Simulation summary

1. K4La3ScS8 in R-3m: r²SCAN+rVV10 formation enthalpy -2.14 eV/atom
2. Ag1 Au2 Ni1 in P4/mmm, No. 123: r²SCAN formation enthalpy 0.03 eV/atom
3. MgZr3O in Cmcm: r²SCAN formation enthalpy -1.13 eV/atom
4. BaCa3Pt in Pm-3m: r²SCAN formation enthalpy -0.48 eV/atom